{"formula": "Zr2GaB", "sg": "No. 166", "case": "-1% (11-20) biaxial strain", "xc": "r2SCAN+SOC", "density of states within about 0.2 eV of the Fermi level [states/eV per atom]": 0.416, "mean Fermi velocity [10⁵ m/s]": 5.219, "energy relative to the unstrained cell [meV/atom]": 2.507, "mean in-plane stress, positive in tension [GPa]": -2.238}
{"formula": "IrHgSe4", "sg": "No. 10", "case": "cell parameters taken from IrHgS4", "xc": "GGA-PBEsol", "density of states within about 0.2 eV of the Fermi level [states/eV per atom]": 0.423}